Simulation summary

## Co2 K4 O5 Rb2 (space group #136)
r2SCAN+rVV10 results
magnetization M: 0.0 μB/atom

## Fe1 Ru2 Si1 (space group #166)
DFT (r2SCAN) results
magnetization M: 0.0 μB/atom

## Nb1 Ni12 Sb3 (space group #25)
DFT (r2SCAN) results
magnetization M: 0.0 μB/atom

## YAG (yttrium aluminium garnet)
hybrid DFT (HSE06) results
magnetization M: 0.0 μB/atom

## C1 Ti3 Tl1 (space group #221)
DFT (r2SCAN) results
magnetization M: 0.0 μB/atom

## C2 Mo1 Ti1 (space group #166)
DFT (r2SCAN) results
magnetization M: 0.0 μB/atom

## Mn4 O8 Sr1 (space group #14)
DFT (r2SCAN) results
remark: the magnetic order is undecided
magnetization M: 0.2 μB/atom

## Zr3TiN4 (space group R-3m)
DFT (r2SCAN) results
magnetization M: 0.0 μB/atom

## H6 La1 Ni2 (space group #191)
DFT (r2SCAN) results
magnetization M: 0.0 μB/atom

## Fe3Al2Sn4 (space group Cmcm)
DFT (r2SCAN) results
magnetization M: 0.0 μB/atom

## Cu1 Ni9 V2 (space group #123)
DFT (r2SCAN) results
magnetization M: 0.0 μB/atom

## Gd4 Na1 S5 (space group #87)
DFT (r2SCAN) results
magnetization M: 0.0 μB/atom